Calculations on Fe2SbTe3 in Pm with r²SCAN yield a volume per atom of 21.4 Å³/atom.